Compound	Case	Method	Remark	Internuclear separation of the bonded O–O pair [angstrom]	Wavenumber of the highest harmonic normal mode of the defect in a frozen host [cm⁻¹]	avg. Bader charge per atom of that O [e]
O_i defect in amorphous In-Ga-Zn oxide, cation ratio In:Ga:Zn = 1:4:1	charge 0, as a peroxide ion, with O bonded to Ga at 1.90 Å, Zn at 2.00 Å, and O bonded to Ga at 2.00 Å, Ga at 2.18 Å	r²SCAN	a learned potential made the glass	1.467	915	-0.71
interstitial O in amorphous Ga2O3	charge 0, as a peroxide ion, with O bonded to Ga at 1.95 Å, Ga at 1.97 Å, and O bonded to Ga at 1.91 Å, Ga at 2.03 Å	r²SCAN	a learned potential made the glass	1.460	926	-0.70
an interstitial O2 molecule in amorphous InGaZnO4 of low density (5.24 g/cm³)	charge 0, as a triplet O2 molecule, with O bonded to no metal, and O bonded to no metal	r²SCAN	a learned potential made the glass	1.205	1604	-0.03
interstitial O in amorphous In-Ga-Zn oxide (In:Ga:Zn = 10:1:1)	charge 0, as a peroxide ion, with O bonded to In at 2.24 Å, Ga at 2.26 Å, In at 2.27 Å, and O bonded to In at 2.14 Å, In at 2.29 Å	r²SCAN	a learned potential made the glass	1.480	852	-0.71